Computed values

AlP3Y2 (No. 187)
functional: WC
calculated band gap: 0.00 eV